DFT results

With HSE06@PBE, we obtain for the (110) surface of zinc-blende SiGe (F-43m) (17.7 Å film, hydrogen-capped) a theoretical minimum direct band gap of 1.423 eV.
Calculations on the (11-20) MgSnCS surface (R3m) (5.7 Å film) with PBE+D3 yield a theoretical minimum direct band gap of 0.380 eV.